Within phonons alone in r²SCAN, at 300 K, Zr4InGe7 (space group Pmm2) (spin-orbit: if heavy) is found to have an electron-phonon resistivity ρ_e-ph at T = 300 K of 31.62 μΩ-cm and a conduction-electron mean free path at 300 K calculated with r2SCAN plus any correction for spin-orbit interaction of 10.7 nm.